- cubic Laves phase LaIr$_2$: DFT (PBEsol) product of λ and the phonons' mean square energy 36 meV², logarithmic mean energy of the phonons that couple 10.9 meV
- Nb$_3$SbTe$_3$ (P6$_3$/m): r²SCAN+rVV10 density 7.25 g/cm³, cohesive energy 4.88 eV/atom, states at Fermi level 0.322 per eV per atom
- Tm$_3$ScTe$_6$ (Fdd2): r2SCAN meta-GGA static dielectric constant 18.2
- Sr$_4$H$_4$I$_3$Br (P4mm): DD-r²SCANH with spin-orbit coupling calculated band gap 5.11 eV
- Yb$_2$TlGe$_2$ (P4/mbm): r2SCAN meta-GGA shear modulus 29 GPa, Young's modulus 74 GPa
- LiSrN (Pnma): r2SCAN meta-GGA magnetic moment 0.00 μB/atom
- La2MnCrO6 (C2/m): r2SCAN meta-GGA calculated band gap 0.73 eV
- Bi2ScGaO6 (R3): r2SCAN meta-GGA volume 12.9 Å³/atom
- Nb$_2$GeH$_2$ (I4/mmm): DFT (PBE) volume 11.4 Å³/atom
- indium(III) selenide (Cc), temperature: 300: Boltzmann equation in PET-MAD, on a structure that the potential relaxed and DFT didn't mean lattice thermal conductivity at 300 K by the Boltzmann equation in a learned potential 1.47 W/(m K), lattice thermal conductivity in its best direction at 300 K by the Boltzmann equation in a learned potential 2.05 W/(m K), lattice thermal conductivity in its worst direction at 300 K by the Boltzmann equation in a learned potential 1.03 W/(m K), ratio of the best direction's lattice thermal conductivity to the worst's at 300 K by the Boltzmann equation in a learned potential 2.00, mean lattice thermal conductivity with one isotope of each element at 300 K by the Boltzmann equation in a learned potential 1.47 W/(m K), mean width of the phonons, as a share of their frequency, at 300 K by the Boltzmann equation in a learned potential 3.4 % [measured: In2Se3 (α): thermal conductivity = 1.05 W/(m K) (300 K)]
- scandium carbodiimide (C2/m), gap: HSE06, wavelength: 589, thickness: 500: r²SCAN with independent particles and HSE06's gap electronic permittivity by independent particles 4.21
- RbBe$_2$Sb$_2$ (I4/mmm): r²SCAN+rVV10 density 4.70 g/cm³, energy above competing phases 42 meV/atom, cohesive energy 3.04 eV/atom, states at Fermi level 0.16 per eV per atom